Computed values

Boltzmann equation in PET-OMat, on a structure that the potential relaxed and DFT didn't run on trigonal Mg₈Ni₃O₁₂ (P3₁12, No. 151), temperature: 300 finished: off-diagonal share of the lattice thermal conductivity at 300 K in an MLIP-based BTE calculation = 23.64 %, Γ_4ph/Γ_total of heat-carrying modes (300 K, BTE, ML potential) = 6.3 %, phonon MFP at 50% of cumulative κ_L at 300 K from the Boltzmann transport equation with an MLIP = 16.0 nm, κ_L along a at 300 K (MLIP, BTE) = 5.94 W/m-K, lattice thermal conductivity κ_b at 300 K from BTE calculations with an ML potential = 5.94 W/m-K, κ_L,c(300 K) from MLIP + phonon BTE = 3.28 W/m-K
Boltzmann equation in PET-MAD, on a structure that the potential relaxed and DFT didn't run on rhombohedral BeAlSiO₃N (R-3, No. 148), temperature: 300, grain: 20 finished: off-diagonal share of the lattice thermal conductivity at 300 K in an MLIP-based BTE calculation = 3.00 %, Γ_4ph/Γ_total of heat-carrying modes (300 K, BTE, ML potential) = 2.0 %, phonon MFP at 50% of cumulative κ_L at 300 K from the Boltzmann transport equation with an MLIP = 110.8 nm, κ_L along a at 300 K (MLIP, BTE) = 24.27 W/m-K, lattice thermal conductivity κ_b at 300 K from BTE calculations with an ML potential = 24.27 W/m-K, κ_L,c(300 K) from MLIP + phonon BTE = 38.06 W/m-K
Boltzmann equation in PET-MAD, on a structure that the potential relaxed and DFT didn't run on rhombohedral Cs₈Pb₇CdO₁₂ (R3, No. 146), temperature: 300 finished: off-diagonal share of the lattice thermal conductivity at 300 K in an MLIP-based BTE calculation = 33.67 %, Γ_4ph/Γ_total of heat-carrying modes (300 K, BTE, ML potential) = 13.2 %, phonon MFP at 50% of cumulative κ_L at 300 K from the Boltzmann transport equation with an MLIP = 20.4 nm, κ_L along a at 300 K (MLIP, BTE) = 0.60 W/m-K, lattice thermal conductivity κ_b at 300 K from BTE calculations with an ML potential = 0.60 W/m-K, κ_L,c(300 K) from MLIP + phonon BTE = 0.62 W/m-K
Boltzmann equation in PET-MAD, on a structure that the potential relaxed and DFT didn't run on tetragonal KBa₂AlTe₄ (P-42₁c, No. 114), temperature: 300 finished: off-diagonal share of the lattice thermal conductivity at 300 K in an MLIP-based BTE calculation = 25.00 %, Γ_4ph/Γ_total of heat-carrying modes (300 K, BTE, ML potential) = 19.0 %, phonon MFP at 50% of cumulative κ_L at 300 K from the Boltzmann transport equation with an MLIP = 7.0 nm, κ_L along a at 300 K (MLIP, BTE) = 0.70 W/m-K, lattice thermal conductivity κ_b at 300 K from BTE calculations with an ML potential = 0.70 W/m-K, κ_L,c(300 K) from MLIP + phonon BTE = 0.32 W/m-K
Boltzmann equation in PET-MAD, on a structure that the potential relaxed and DFT didn't run on WSi4O11 (I4), temperature: 300 finished: off-diagonal share of the lattice thermal conductivity at 300 K in an MLIP-based BTE calculation = 38.78 %, Γ_4ph/Γ_total of heat-carrying modes (300 K, BTE, ML potential) = 22.9 %, phonon MFP at 50% of cumulative κ_L at 300 K from the Boltzmann transport equation with an MLIP = 2.7 nm, κ_L along a at 300 K (MLIP, BTE) = 1.58 W/m-K, lattice thermal conductivity κ_b at 300 K from BTE calculations with an ML potential = 1.58 W/m-K, κ_L,c(300 K) from MLIP + phonon BTE = 1.91 W/m-K
Boltzmann equation in PET-MAD, on a structure that the potential relaxed and DFT didn't run on chalcopyrite ZnGeN₂, temperature: 300 finished: off-diagonal share of the lattice thermal conductivity at 300 K in an MLIP-based BTE calculation = 0.56 %, Γ_4ph/Γ_total of heat-carrying modes (300 K, BTE, ML potential) = 3.2 %, phonon MFP at 50% of cumulative κ_L at 300 K from the Boltzmann transport equation with an MLIP = 303.6 nm, κ_L along a at 300 K (MLIP, BTE) = 62.64 W/m-K, lattice thermal conductivity κ_b at 300 K from BTE calculations with an ML potential = 62.64 W/m-K, κ_L,c(300 K) from MLIP + phonon BTE = 67.49 W/m-K
Boltzmann equation in PET-MAD, on a structure that the potential relaxed and DFT didn't run on orthorhombic BaThTe₃ (Pnma, No. 62), temperature: 300 finished: off-diagonal share of the lattice thermal conductivity at 300 K in an MLIP-based BTE calculation = 20.00 %, Γ_4ph/Γ_total of heat-carrying modes (300 K, BTE, ML potential) = 15.0 %, phonon MFP at 50% of cumulative κ_L at 300 K from the Boltzmann transport equation with an MLIP = 5.0 nm, κ_L along a at 300 K (MLIP, BTE) = 0.84 W/m-K, lattice thermal conductivity κ_b at 300 K from BTE calculations with an ML potential = 0.98 W/m-K, κ_L,c(300 K) from MLIP + phonon BTE = 0.81 W/m-K
Boltzmann equation in PET-MAD, on a structure that the potential relaxed and DFT didn't run on Ag2BeSiS4 (I-42m), temperature: 300 finished: off-diagonal share of the lattice thermal conductivity at 300 K in an MLIP-based BTE calculation = 10.93 %, Γ_4ph/Γ_total of heat-carrying modes (300 K, BTE, ML potential) = 29.9 %, phonon MFP at 50% of cumulative κ_L at 300 K from the Boltzmann transport equation with an MLIP = 9.3 nm, κ_L along a at 300 K (MLIP, BTE) = 3.06 W/m-K, lattice thermal conductivity κ_b at 300 K from BTE calculations with an ML potential = 3.06 W/m-K, κ_L,c(300 K) from MLIP + phonon BTE = 1.17 W/m-K